DFT results

Compound  Space group  Case  Theory  Remark  Result  lab value
clean tungsten (110) surface  -  reaction AlEt3 → AlEt2* + Et* (AlEt3 = triethylaluminium), 10 Pa gas pressure, 1.13 nm² cell  transition-state theory on r²SCAN+rVV10  this method missed its lab check on sticking probabilities; a lower path may exist; a lower, reacted state exists; the saddle may be that of another motion  log10 of the prefactor of the reaction from the adsorbed state in s⁻¹ at 250 °C 12.7; base-10 logarithm of the unimolecular rate constant from the adsorbed state in s⁻¹ at 250 °C 12.4  -
amorphous In-Ga-Zn oxide (In:Ga:Zn = 2:1:2)  -  Ga atom (neighbours O at 1.86, 1.87 and 1.87 Å; nearest metal In at 3.04 Å; 1.59 Å from the defect) with the most spin in its sphere at an O vacancy (charge +1; the missing O was bonded to 2 Ga and 1 Zn; nearest metals Ga at 1.6 Å, Zn at 2.2 Å, Ga at 2.7 Å, Zn at 2.9 Å and Ga at 3.4 Å)  DFT-r2SCAN  a learned potential made the glass; this form is never the stable one in HSE06  l = 0 component of the spin population in the atom's PAW augmentation sphere 0.120 electrons; p-projected spin density integrated over the atomic PAW sphere 0.117 electrons; d-projected spin population within the atomic PAW sphere 0.004 electrons  -
aluminium oxide  R-3c, rhombohedral  corundum-type, under uniaxial compressive stress along [10-10]  DFT-r2SCAN  -  dilatation ΔV/V_0 at an applied compressive strain of 0.8% -0.4 %; dilatation ΔV/V_0 at an applied compressive strain of 2% -1.1 %; dilatation ΔV/V_0 at an applied compressive strain of 4% -2.1 %; dilatation ΔV/V_0 at an applied compressive strain of 6% -3.3 %; dilatation ΔV/V_0 at an applied compressive strain of 8% -4.3 %; dilatation ΔV/V_0 at an applied compressive strain of 10% -5.5 %  -
Si(100)-(2×1), with one OH and one H on each dimer, and every OH on the same side of the row  -  etch step (*Si)2(*SiH)Si(OH) + HCl(g) → (*Si)2SiCl(OH) + *SiH2 (HCl breaking the Si-Si dimer bond), 1.18 nm² cell  HSE06-D3(BJ)//r²SCAN+rVV10  not checked against measurements  E_ads before reaction (negative = bound) -0.52 eV; ΔE_rxn (separated reactants → product) -0.92 eV; product energy relative to the isolated reactants, at the most favourable site found -1.00 eV  -
surface reaction CH₃C(N)NCH₂O_ads → CH₃C(N)NCHO_ads + H_ads on single-crystal Cu(111)  -  -  r²SCAN+rVV10//rev-vdW-DF2  not checked against measurements  ΔE of reaction with adsorbates at infinite separation -0.39 eV  -
LaRhSi  P2₁3, cubic  cell and coordinates from the r²SCAN meta-GGA  DFT-HSE06  -  ρ₀λ product (constant mean free path approximation) 37.8 ×10⁻¹⁶ Ω m²  -
P-4m2 Si₃Ge with 7.5×10²⁰ In atoms/cm³ occupying 2.08% of the Si positions  -  ordered alloy, periodic array of neutral dopants, site beside 2 Si and 2 Ge, at the undoped r2SCAN lattice, site symmetry mm2  DFT-r2SCAN  the same calculation in HSE06 missed its lab check; another form is close in energy, and other methods may prefer it  relative spin-orbit correction to the hole conductivity mass (host bands held rigid, equal hole density) 5 %  -
sphalerite-type AlN with Dy occupying 16.7% of the cation sublattice  -  zero pressure, one Al₄₀Dy₈N₄₈ SQS  r²SCAN+rVV10  -  average effective coordination number of Al 4.0; average first-shell bond length of Al 1.909 Å; average effective coordination number of Dy 4.0; average first-shell bond length of Dy 2.206 Å; average effective coordination number of N 3.7; average first-shell bond length of N 1.926 Å  -
gas-phase dissociative electron attachment e⁻ + SiMe(OEt)3 → SiMe(OEt)2 + OEt⁻  -  -  ωB97M-V//ωB97X-D3(BJ)  not checked against measurements  thermochemical threshold at 0 K 3.72 eV  -
In-Ga-Zn oxide (amorphous, 1:3:2 metal atomic ratio)  -  O atom (bonded to 1 In, 1 Ga and 2 Zn at 1.94 to 2.30 Å), sample 5, generated by quenching, no defect introduced  DFT-r2SCAN  such values missed their lab check; a learned potential made the glass; the sign means little, as η is near 1  C_Q (e²qQ/h) of ¹⁷O 2.08 MHz; asymmetry parameter of the nuclear quadrupole interaction 0.92  -
organosilicate glass (SiCOH) with CH2 as a quarter of its bridges (modelled as Si32C16O48H32)  -  reaction Si-O + HCl → Si-Cl + H-O of one molecule with one Si-O bond, at one 1.63 Å bond picked as typical, with the attacked Si bonded to 3 O and 1 C, and the leaving O to 2 Si at an angle of 140° to the bond, at the transition state  r²SCAN+rVV10  the glass is a bond-switching model; the attacked bond doesn't fully break  imag. freq. (rest of host fixed) 447 1/cm; distance of the departing oxygen atom from the attacked silicon atom 1.91 Å; internuclear distance r between the attacked silicon and the chlorine of the attacking molecule 2.29 Å; interatomic distance between the reacting molecule's Cl and the migrating H 3.16 Å; internuclear distance r from the migrating H to the leaving-group O 0.97 Å  -
V_O defect in the interface region of Al₂O₃ on Al₀.₂₅Ga₀.₇₅N(0001)  -  3.0 Å from the Ga-face Al₀.₂₅Ga₀.₇₅N (0001) interface (interface 1) into the amorphous Al₂O₃, bonded to 4 Al  HISS  one site in one model; a lower structure may be missing; the same calculation in HSE06 missed its lab check  Hubbard U of the defect level, U_eff, with q = +1 as the middle charge state 0.22 eV  -
shorted MIM capacitor with a wurtzite Al₀.₆₇Sc₀.₃₃N(0001) dielectric and Al(111) electrodes  -  8 cation planes thick, ordered alloy with zigzag chains of the rarer cation, fcc Al strained to fit the film, abrupt single-domain model, with 1 N added for each outermost cation at its top interface, at the bottom electrode  TASK on r²SCAN+rVV10 geometries  the same calculation in r2SCAN+rVV10 missed its lab check; an electrode reconstructed; a band edge is near the Fermi level in r2SCAN+rVV10, so carriers may spill into the film; includes any change in the interface's bonding  ΔΦ_B for electrons (P away from electrode − P toward electrode) -0.40 eV  -
hydroxylated monoclinic ZrO2(-111), with 4.5 bridging OH per nm²  -  surface O atom (bonded to 3 Zr, and to Zr of the adsorbate; 1.0 Å below the adsorbate-free surface's top heavy atom) beside the adsorbed product of the step O-Zr(NMe2)3* + H2O → O-Zr(NMe2)2(OH)* + HNMe2 (earlier: Zr(NMe2)4 binds at O-H and loses NMe2 as HNMe2), coverage 0.75 per nm²  r²SCAN ΔSCF on r²SCAN+rVV10 geometries  its lab check passed, but had no case like this; the product may have lower forms  O 1s binding energy (referenced to the vacuum level of the adsorbate-free surface, calibrated to one measured line) 534.58 eV; O 1s BE shift from the substrate signal -0.08 eV; initial-state part of BE(O 1s) − BE(substrate O 1s) -0.07 eV; final-state contribution to the O 1s core-level shift relative to the substrate peak -0.01 eV  -
titanium disilicide  Fddd, orthorhombic  isolated [100] nanowire with a diameter of 0.58 nm, made, crystal axes a, b, c in increasing length, each repeating unit containing 9 atoms as Ti₃Si₆  DFT-r2SCAN  this method missed its lab check on elements' work functions; partly reconstructed from the ideal cut; magnetic here, unlike the bulk, perhaps spuriously; counted from a Fermi level inside its gap  workfunction ϕ 4.03 eV  -
amorphous SiO₂ with 4.1 OH/nm²  -  band of the symmetric Si-C stretch of CH3 bonded to Si (mixed with the motion of the slab's own bonds; one mode per cell) at the reacting site before the step O-H* + O-SiMe2(NMe2)* → (O)2SiMe2* + HNMe2 (earlier: SiMe2(NMe2)2 binds at O-H and loses NMe2 as HNMe2), simulation cell of 1.5 nm²  r²SCAN+rVV10  such values missed their lab check in r2SCAN+rVV10; one small patch, and a learned potential made the glass; less sure, as it couples to atoms that were held  wave number (harmonic) 718 1/cm  -
V2C  Pbcn  r2SCAN structure, axes a < c < b  DFT-PBEsol  -  ⟨v_F⟩ 2.30 ×10⁵ m/s  -
an interstitial O at the 180° domain wall on (010) in polar orthorhombic (Pca21) HfO2  -  with the tetragonal pattern kept and the polar layers in register, charge -2, defect at (0, 0, 0.5) of the non-polar parent's cell, one defect per 53 Å² of wall  PBEsol on r²SCAN+rVV10 geometries  not checked against measurements; the defect partly reverses its neighbours; the defect changes its form as the wall passes; uncorrected for its images' field, which can attract the wall  defect energy offset between the two domains, magnitude 0.001 eV  -
adsorbate-free Mo(110)  -  C atom (in C3H7Si; bonded to 2 H and 2 C) of reacted Si(nPr)Cl3 (split into C3H7Si (on Mo) and 3 × Cl (on Mo)), 0.89 nm⁻² coverage  r²SCAN ΔSCF on r²SCAN+rVV10 geometries  not checked against measurements; other products may be lower; a charge-transfer final state, so the main line may lie higher  core-level C 1s binding-energy shift (relative to C bonded to 2 H and 2 C in gaseous Si(nPr)Cl3, after adding the adsorbate-free surface's work function) -1.69 eV; final-state (screening) part of the C 1s shift (relative to C bonded to 2 H and 2 C in gaseous Si(nPr)Cl3, after adding the adsorbate-free surface's work function) -1.68 eV  -
non-crystalline InGaZnO₄  -  O atom (neighbours Ga at 1.87 Å (which has 3 O), Ga at 1.91 Å (4 O), In at 2.21 Å (5 O); 1.79 Å from the defect) at an O vacancy holding one H (charge 0; as H on metal; the missing O was bonded to 3 In and 1 Ga; nearest metals Ga at 1.7 Å, In at 2.0 Å, In at 2.3 Å, In at 2.5 Å and Ga at 3.4 Å)  HSE06 on r²SCAN geometries  not checked against measurements; a learned potential made the glass; this form is never the stable one in HSE06  isotropic component of the ¹⁷O hyperfine tensor -75.8 MHz; smallest-magnitude principal value of the ¹⁷O hyperfine tensor -66.9 MHz; intermediate-magnitude principal value of the ¹⁷O hyperfine tensor -67.2 MHz; largest-magnitude principal value of the ¹⁷O hyperfine tensor -93.4 MHz  -
zinc-blende gallium antimonide  -  Si_Sb defect  HSE06 + a hydrogenic model with r²SCAN's band mass  an unsure finite-size correction; spin-orbit coupling matters here, and is left out; not checked against measurements  acceptor level (1-/0) above E_v 0.02 eV; acceptor level (1-/0) below E_c 0.86 eV  GaSb (F-43m): defect level above the valence band = 9.4 meV (for Si, acceptor, Sb site)
amorphous phosphosilicate with a 1:8 phosphorus-to-silicon atom ratio (represented by Si₃₂P₄O₇₄)  -  reaction Si-O + H2O → Si-OH + H-O of one molecule with one Si-O bond, single reaction site chosen for low E_product, 1.65 Å bond, first shell of attacked Si: 4 O, of leaving O: 1 P and 1 Si, θ(Si–O–P) = 130°  PBE0-D3(BJ) on r²SCAN+rVV10 geometries  the glass is a bond-switching model  calculated zone-centre energy gap of the cell prior to the molecule's arrival 7.85 eV; calculated E_g (supercell, Γ, pre-reaction complex) 7.25 eV; calculated E_LUMO − E_HOMO at Γ for the TS cell 6.83 eV; calculated E_g(Γ) of the product cell 7.59 eV  -
gas-phase dissociative ionization e⁻ + Cu(NEt2) → Cu⁺ + NEt2 + 2 e⁻  -  -  PBE0-D3(BJ)//ωB97X-D3(BJ)  not checked against measurements  thermochemical threshold at 0 K 9.79 eV  -
pristine RuAl(110)  -  surface Al atom (bonded to 6 Ru and 4 Al, and to Cl of the adsorbate; level with the adsorbate-free surface's top heavy atom) beside reacted SiH3Cl (split into SiH (on Ru), 2 × H (on Ru) and Cl (on Al and Ru)), 1.00 nm⁻² coverage  r²SCAN ΔSCF on r²SCAN+rVV10 geometries  its lab check passed, but had no case like this; other products may be lower  Al 2p3/2 BE shift from the substrate signal 1.02 eV; initial-state part of BE(Al 2p3/2) − BE(substrate Al 2p3/2) 1.04 eV; final-state contribution to the Al 2p3/2 core-level shift relative to the substrate peak -0.02 eV  -